altaite (lead telluride), neutral Pb-site vacancy, tellurium-rich, 32 atoms/cell by DFT-PBE (remark: doubtful: it includes the strain energy of another functional's geometry) → defect formation energy 1.01 eV
tetragonal Cu₂AgPd in P4/mmm, neutral Pd-site vacancy, 32-atom supercell, elemental reference states by DFT-PBEsol → defect formation energy 1.76 eV
tetragonal Al₃As₂Sb in I4̄m2, neutral As antisite on the Sb site, 30-atom supercell, elemental reference states by WC (remark: doubtful: it includes the strain energy of another functional's geometry) → defect formation energy -0.70 eV
WZ aluminum arsenide, neutral Al antisite on the As site, aluminum-rich, 72 atoms/cell by DFT-r2SCAN → defect formation energy 2.91 eV
cubic Al₅AgS₈ in F4̄3m, neutral Al-site vacancy (6-fold site), 28-atom supercell, elemental reference states by r2SCAN+D3(BJ) (remark: doubtful: it includes the strain energy of another functional's geometry) → defect formation energy 5.75 eV
Cd2SSe in P3m1, neutral Cd vacancy (site 3 of 6), 36-atom cell, from the pure elements by DFT-PBEsol → defect formation energy 3.44 eV
rhombohedral Ga₂PAs in R3m, neutral P interstitial, 32-atom supercell, elemental reference states by DFT (LDA) (remark: doubtful: it includes the strain energy of another functional's geometry) → defect formation energy 3.43 eV
cubic Ti₃ZrN₄ in Pm3̄m, neutral Zr-site vacancy, 32-atom supercell, elemental reference states by DFT-PBEsol → defect formation energy 4.02 eV
cubic GaMo₄Se₈ in F4̄3m, neutral Mo antisite on the Se site (4-fold site), 26-atom supercell, elemental reference states by DFT-PBEsol → defect formation energy 3.96 eV
GeSi7 in P-43m, neutral Si-on-Ge antisite, 32-atom cell, Ge-rich by AM05 (remark: doubtful: it includes the strain energy of another functional's geometry) → defect formation energy -0.01 eV
rhombohedral Ga₃In₂N₅ in R3m, neutral Ga antisite on the In site (site 1 of 2), 30-atom supercell, elemental reference states by DFT-PBEsol → defect formation energy -1.48 eV
monoclinic SnSi₅N₈ in Pm, neutral Si-site vacancy (site 4 of 5), 28-atom supercell, elemental reference states by MACE-MPA-0 (machine-learned potential) (remark: doubtful: the cell, or its vacuum, may be too small for this result) → defect formation energy 9.22 eV
tetragonal Cu₈PdMg₃ in P4̄m2, neutral Mg-site vacancy (next to 12 Cu, 2 Mg and 2 Pd), 24-atom supercell, elemental reference states by PET-OMat-S (machine-learned potential) → defect formation energy 1.93 eV
rhombohedral InSc₄N₅ in R3̄m, neutral N-site vacancy (site 3 of 3), 30-atom supercell, elemental reference states by DFT-PBE (remark: doubtful: it includes the strain energy of another functional's geometry) → defect formation energy 3.51 eV
PI3 in R-3, neutral I vacancy, 32-atom cell, I-rich by PBE+D3(BJ) → defect formation energy 1.78 eV
triclinic cobalt diarsenide in P1̄, neutral As-site vacancy (site 2 of 2), cobalt-rich, 36 atoms/cell by revPBE (remark: doubtful: it includes the strain energy of another functional's geometry) → defect formation energy 2.26 eV
HfNbCN in R3m, neutral C vacancy, 28-atom cell, from the pure elements by DFT (LDA) (remark: doubtful: it includes the strain energy of another functional's geometry) → defect formation energy 1.76 eV
rhombohedral SnPbBr₂I₂ in R3m, neutral I-site vacancy (next to 3 Sn), 24-atom supercell, elemental reference states by MACE-MPA-0 (machine-learned potential) (remark: doubtful: it includes the strain energy of another functional's geometry) → defect formation energy 1.86 eV
TiMoSe2Te2 in P3m1, neutral Se-on-Te antisite (next to 3 Mo), 24-atom cell, from the pure elements by DFT (LDA) (remark: doubtful: it includes the strain energy of another functional's geometry) → defect formation energy -0.53 eV
θ-TaN in P-6m2, neutral N vacancy, 36-atom cell, N-rich by rev-vdW-DF2 (remark: doubtful: it includes the strain energy of another functional's geometry) → defect formation energy 5.44 eV
trigonal HgCdTe₂ in P3m1, neutral Hg antisite on the Cd site, 36-atom supercell, elemental reference states by MACE-MPA-0 (machine-learned potential) → defect formation energy 0.63 eV
trigonal Nb₂TaTiN₄ in P3m1, neutral N-site vacancy (next to 3 Nb and 3 Ta), 32-atom supercell, elemental reference states by DFT-r2SCAN → defect formation energy 4.63 eV
WMoS2Se2 in P3m1, neutral Mo vacancy, 24-atom cell, from the pure elements by PBE+D3(BJ) → defect formation energy 5.83 eV
monoclinic CoIrSi₂ in P2₁, neutral Ir-site vacancy, 32-atom supercell, elemental reference states by DFT-PBEsol → defect formation energy 1.41 eV
trigonal FeMg₂SrH₈ in P3̄m1, neutral Li in an interstitial position, 36-atom supercell, elemental reference states by DFT-PBE → defect formation energy 0.74 eV
HfSnTe3S in Pm, neutral S-on-Sn antisite, 24-atom cell, from the pure elements by r2SCAN+D3(BJ) → defect formation energy 1.35 eV
Ga2CO in P3m1, neutral Ga interstitial, 36-atom cell, from the pure elements by MS2 (remark: doubtful: it includes the strain energy of another functional's geometry) → defect formation energy 1.97 eV
WO3 in Pm-3m, neutral O vacancy, 32-atom cell, W-rich by DFT-r2SCAN (remark: doubtful: it includes the strain energy of another functional's geometry) → defect formation energy 0.62 eV
WNb2 in P-3m1, neutral W-on-Nb antisite, under +1% of biaxial strain in the (0001) plane ({111} on the underlying cubic axes), 27-atom cell, W-rich by DFT-PBE → defect formation energy -0.11 eV
ZrTaC2 in R-3m, neutral Ta-on-Zr antisite, 28-atom cell, from the pure elements by DFT (LDA) → defect formation energy 0.76 eV
trigonal Al₃AsP₂ in P3m1, neutral Al antisite on the P site (site 1 of 2), 24-atom supercell, elemental reference states by DFT-PBEsol (remark: doubtful) → defect formation energy 3.89 eV
monoclinic GeSi₃O₈ in P2/m, neutral Si-site vacancy (site 1 of 2), 48-atom supercell, elemental reference states by MACE-MPA-0 (machine-learned potential) → defect formation energy 13.16 eV